Computed values

crystal	symmetry	system	theory	cubic anharmonic force as a percentage of the harmonic force at classical thermal displacements	percentage contribution of four-phonon processes to the scattering of heat-carrying phonons	percentage contribution of tunneling to thermal conductivity
LiO6TaTe	R3, rhombohedral	300 K	r2SCAN meta-GGA	14	6	2
CuGeON	Pmc21	at 600 K	r2SCAN meta-GGA	23	21	2
BNOSr	P21/c, monoclinic	300 K	r2SCAN meta-GGA	13	6	14
AuK3Sn4	Pmmn, orthorhombic	300 K	r2SCAN meta-GGA	25	20	13
ordered GaAs0.75P0.25	P-43m, cubic	300 K	r2SCAN meta-GGA	16	9	1
Ba2F4O3W	Cc, monoclinic	300 K	r2SCAN meta-GGA	17	12	26
L12 FeNi3	Pm-3m, cubic	300 K	r2SCAN meta-GGA	15	14	1
AgAlIn4Se8	P-42m, tetragonal	300 K	r2SCAN+rVV10	20	26	7
epsilon-iron(III) oxyhydroxide	-	300 K	r2SCAN+U	18	4	2
Fe2MgO6Pd	R3, rhombohedral	600 K	r2SCAN+U	21	7	8
defect zinc blende P4Si3	-	600 K	r2SCAN meta-GGA	22	9	1
AlCuFeO4	P4122, tetragonal	300 K	r2SCAN+U	16	5	20
Al4SnO7	Pmn21	at 600 K	r2SCAN meta-GGA	20	15	15
BaP2SrZn	Cmc21, orthorhombic	600 K	r2SCAN+rVV10	26	19	22
orthorhombic chromium(III) vanadate	-	600 K	r2SCAN+U	19	7	3
Ca2O10Si2TiZr	P-1, triclinic	600 K	r2SCAN meta-GGA	20	19	39